{"formula": "amorphous SiO2 with 4.1 OH groups/nm²", "case": "C atom (in C4H11O2Si; bonded to 3 H and O) of the adsorbed product of the step O-Si(nPr)(OMe)2* + H2O → O-Si(nPr)(OH)(OMe)* + MeOH (earlier: Si(nPr)(OMe)3 binds at O-H and loses OMe as MeOH), coverage 0.69 per nm²", "xc": "HSE06 ΔSCF on r²SCAN+rVV10 geometries", "remark": "its lab check passed, but had no case like this; one small patch, and a learned potential made the glass; the surface is metastable, as it has a lower form; the product may have lower forms", "C 1s core-level binding energy (CLBE, from the surface's pre-adsorption vacuum level, aligned to one measured peak) [eV]": 292.10}